Computed values

| Compound | Symmetry | Theory | Result |
|---|---|---|---|
| Hf₄Ru₅Y | P4/mmm | r2SCAN | cell volume per atom 17.4 Å3/atom |
| CoMgNiSn | F-43m | r2SCAN | λ at the reflectance dip 570 nm; reflectance at the dip 41 % |
| Y2Pd3Zn5 | C2/c | r2SCAN | electric field gradient Vzz at Y 5.32 ×10²¹ V/m²; electric field gradient asymmetry η at the yttrium nucleus 0.11 |
| Na3Sc2PuS6 | C2/m | r2SCAN | cell volume per atom 21.4 Å3/atom |
| Ca2Pt4Ge3 | Cmce | r2SCAN | Bader partial charge averaged over Ca sites 1.41 e; Bader partial charge averaged over Pt sites -0.95 e; Bader partial charge averaged over Ge sites 0.33 e |
| CuF₂La₂N₂ | I4/mmm | r2SCAN | 5d-projected electron count per La site in the occupied bands 1.2; centre of gravity of the occupied La 5d states with respect to the Fermi energy -4.07 eV; 4f-projected electron count per La site in the occupied bands 0.2; centre of gravity of the occupied La 4f states with respect to the Fermi energy -2.91 eV; 3d-projected electron count per Cu site in the occupied bands 9.3; centre of gravity of the occupied Cu 3d states with respect to the Fermi energy -3.53 eV |
| AlNiPtZn | P4mm | r2SCAN | 3d-projected electron count per Ni site in the occupied bands 9.0; centre of gravity of the occupied Ni 3d states with respect to the Fermi energy -2.14 eV; 5d-projected electron count per Pt site in the occupied bands 9.2; centre of gravity of the occupied Pt 5d states with respect to the Fermi energy -4.20 eV; 3d-projected electron count per Zn site in the occupied bands 10; centre of gravity of the occupied Zn 3d states with respect to the Fermi energy -7.65 eV |
| Au₆Pd₅ | Cmmm | r2SCAN | ρλ along the worst axis 13.7 ×10⁻¹⁶ Ω m² |
| H₇YbZr₂ | I4mm | r2SCAN | CIELAB lightness L* 69; CIELAB a* 3; CIELAB yellow-blue coordinate b* 2; metric chroma C*ab 3 |
| AuS2O6F2 | P-1 | r2SCAN+rVV10 | C11 50.6 GPa; C12 6.5 GPa; C13 11.5 GPa; C22 21.1 GPa; C23 12.0 GPa; C33 25.3 GPa |
| Ag₃In₂Y | C2/m | r2SCAN | electric field gradient Vzz at Y 1.94 ×10²¹ V/m²; electric field gradient asymmetry η at the yttrium nucleus 0.40 |
| Ba₂Ga₃GePd₄ | P-4m2 | r2SCAN | dNN(Pd–Ga) 2.57 Å; dNN(Pd–Ge) 2.60 Å; dNN(Ba–Pd) 3.43 Å |
| SmCuPb | P63mc | r2SCAN | interband ε2 at 3 eV 13; interband ε2 at 5 eV 9.1 |
| Cl₄MnRb₂ | I4/mmm | HSE06 | calculated energy band gap 5.40 eV |
| CuAu6Zn | P4/mmm | r2SCAN | Bader partial charge averaged over Cu sites 0.41 e; Bader partial charge averaged over Au sites -0.19 e; Bader partial charge averaged over Zn sites 0.71 e |
| La₃Pd₂Sn₄ | C2/m | r2SCAN | electric field gradient Vzz at Pd 1.47 ×10²¹ V/m²; electric field gradient asymmetry η at the palladium nucleus 0.61; size of the Pd NMR quadrupolar coupling CQ 23.4 MHz; highest Pd NQR frequency 6.61 MHz |
| Fr2AmBr4 | I4/mmm | r2SCAN+rVV10 shifted to the HSE06 gap | refractive index in the long-wavelength limit 1.78; optical permittivity ε_opt 3.18; refractive index n (λ = 589 nm) 1.95; Δn(λ → ∞) 0.046; birefringence Δn at 589 nm 0.209; threshold energy for direct absorption of 1 per micrometer 2.05 eV |
| Co2PdTe3 | P21/m | r2SCAN+rVV10 | 3d-projected electron count per Co site in the occupied bands 7.8; centre of gravity of the occupied Co 3d states with respect to the Fermi energy -2.46 eV; 4d-projected electron count per Pd site in the occupied bands 9.3; centre of gravity of the occupied Pd 4d states with respect to the Fermi energy -3.44 eV; 5s-projected electron count per Te site in the occupied bands 1.9; centre of gravity of the occupied Te 5s states with respect to the Fermi energy -11.72 eV |
| Pt₃W | I4/mmm | r2SCAN | CIELAB lightness L* 81; CIELAB a* -2; CIELAB yellow-blue coordinate b* -5; metric chroma C*ab 5 |
| Cl₈H₂KPt | P-1 | HSE06 | calculated smallest valence-to-conduction band separation at the same k-point 1.62 eV; calculated Eg^SOC 1.54 eV |
| BaMg9Ag2 | I41/amd | r2SCAN | cell volume per atom 24.0 Å3/atom |
| GaIn₂La₆ | P-62m | r2SCAN | electric field gradient Vzz at In 2.87 ×10²¹ V/m²; electric field gradient asymmetry η at the indium nucleus 0.00; size of the In NMR quadrupolar coupling CQ 53.5 MHz; highest In NQR frequency 8.92 MHz; electric field gradient Vzz at Ga -2.92 ×10²¹ V/m²; electric field gradient asymmetry η at the gallium nucleus 0.00 |
| Zn₂₂Zr | Fd-3m | r2SCAN | real part of the dielectric constant at a wavelength of 633 nm -16; imaginary dielectric function ε2(633 nm) 44 |
| AlIn₂LaPd₄ | R-3m | r2SCAN | 5s-projected electron count per In site in the occupied bands 1.1; centre of gravity of the occupied In 5s states with respect to the Fermi energy -6.16 eV; 5p-projected electron count per In site in the occupied bands 2.1; centre of gravity of the occupied In 5p states with respect to the Fermi energy -2.96 eV; 3p-projected electron count per Al site in the occupied bands 2.0; centre of gravity of the occupied Al 3p states with respect to the Fermi energy -4.18 eV |